Calculated properties

1. the aqueous cleavage of the Si-N bond of Si(NH2)2F-NHSiH3 (a cluster model of silicon nitride) by acetic acid, 3 further explicit waters, etchant at 1 mol/L, associative path: r²SCAN-D4/SMD//B3LYP-D4 (remark: this method missed its lab check; the change with temperature is unreliable; probably overstates the barrier, as another protonated group would leave first; ωB97M-V's Si-N barriers are far below those from measured etch rates) log₁₀(k_TST/s⁻¹) per bond (80 °C, [etchant] = 1 M) 5.8